First-principles data

LDA run on Ca2Mg4Zn, (0001) film, about 15 Å thick (on the ordered crystal's own axes), with Li for the outermost Mg finished: density of states within about 0.2 eV of the Fermi energy = 0.640 states/eV per atom
r2SCAN run on AgCuTeO (P4/nmm), (100) surface, 7.5 Å film finished: ⟨dNN⟩ = 2.235 Å, film thickness measured between the outermost atomic centers = 6.454 Å, shortest interatomic distance = 1.910 Å